DFT results

* F interstitial in amorphous In-Ga-Zn-O (In:Ga:Zn = 3:1:1), site where it relaxes to a fluoride ion in charge state -1, F coordinated to two In atoms at 2.11 and 2.24 Å, EF at the CBM, relative to ½F2: HSE (remark: a learned potential made the glass; not checked against measurements; one site in one model) formation energy (charge -1) -2.92 eV